DFT results

Q: What does r²SCAN+rVV10 give for C24H28N4O14 (space group P1)?
A: The electron density-of-states effective mass is 7.3 m_0, the effective conduction band density of states (300 K) is 5e+20 cm⁻³, the energy separation to the next conduction band is 0.44 eV, the effective hole mass is 15 m_0, the hole DOS mass m_dh is 6.9 m_0 and the N_V (300 K) is 4.5e+20 cm⁻³.

Task: estimate the DFT-r2SCAN result for VCr2B6 (space group P6/mmm).
Answer: width of the hyperbolic region 0.00 eV and avg. Im ε_inter for λ from 800 to 2500 nm 46